formula & symmetry & case & theory & remark & result \\
\hline
Rh$_2$CoGe & I4/mmm, no. 139 & with the lattice vectors of Rh$_2$CoSn & LDA & - & orbital moment of the most magnetic element 0.125 μB \\
quaternary Heusler CrFeCoGe & F$\bar{4}$3m, no. 216 & +0.8% (001) biaxial strain & LDA & - & orbital moment of the most magnetic element -0.007 μB; energy relative to the unstrained cell 0.496 meV/atom; mean in-plane stress, positive in tension 0.856 GPa \\
Y$_2$FeAu & P4/mmm, no. 123 & +1.5% (001) biaxial strain & r2SCAN & doubtful & orbital moment of the most magnetic element 0.038 μB; energy relative to the unstrained cell 4.518 meV/atom; mean in-plane stress, positive in tension 2.071 GPa \\
RhCo$_6$Pt & P$\bar{6}$m2, no. 187 & - & LDA & - & orbital moment of the most magnetic element 0.064 μB; Poisson's ratio (Hill average) 0.311; longitudinal speed of sound in a polycrystal 5.776 km/s; transverse speed of sound in a polycrystal 3.022 km/s; elastic Debye temperature 450.5 K \\
Nb2MnFeIr2Al2 & P-4m2 & - & LDA & - & orbital moment of the most magnetic element -0.015 μB; Poisson's ratio (Hill average) 0.328; longitudinal speed of sound in a polycrystal 5.827 km/s; transverse speed of sound in a polycrystal 2.950 km/s; elastic Debye temperature 412.4 K \\
CoPd$_2$Zn & P4mm, no. 99 & +1.5% (001) biaxial strain & PBEsol & - & orbital moment of the most magnetic element 0.091 μB; energy relative to the unstrained cell 1.804 meV/atom; mean in-plane stress, positive in tension 1.328 GPa \\
FeNi$_2$Ga & P4/mmm, no. 123 & P = 5 GPa & r2SCAN & doubtful & orbital moment of the most magnetic element 0.046 μB \\
FeCo$_2$In & P4/mmm, no. 123 & - & PBEsol & - & orbital moment of the most magnetic element 0.063 μB \\
FeCo2Al & P4/mmm & - & PBEsol & - & orbital moment of the most magnetic element 0.055 μB \\
RuPt$_6$Ni & P4/mmm, no. 123 & - & r2SCAN & doubtful & orbital moment of the most magnetic element 0.060 μB \\
Cr3Co & Pm-3n & -1.6% uniaxial strain along [001] & r2SCAN & doubtful & orbital moment of the most magnetic element 0.062 μB; energy relative to the unstrained cell 4.280 meV/atom; uniaxial stress, positive in tension -7.569 GPa \\
CrFe$_2$Pt & I$\bar{4}$m2, no. 119 & - & LDA & doubtful & orbital moment of the most magnetic element 0.067 μB \\
CoPdNi & Imm2, no. 44 & -0.8% (001) biaxial strain & PBEsol & - & orbital moment of the most magnetic element 0.079 μB; energy relative to the unstrained cell 1.772 meV/atom; mean in-plane stress, positive in tension -2.942 GPa \\
MnCoAl$_2$ & P4/mmm, no. 123 & - & WC & - & orbital moment of the most magnetic element 0.024 μB \\
RaCrS2 & P4/nmm & - & LDA & - & orbital moment of the most magnetic element -0.018 μB; Poisson's ratio (Hill average) 0.275; longitudinal speed of sound in a polycrystal 4.111 km/s; transverse speed of sound in a polycrystal 2.290 km/s; elastic Debye temperature 266.4 K \\
Fe$_2$ZnSi & P4/mmm, no. 123 & uniaxial strain ε = +1.5% along [001] & PBEsol & - & orbital moment of the most magnetic element 0.033 μB; energy relative to the unstrained cell 1.185 meV/atom; uniaxial stress, positive in tension 2.340 GPa \\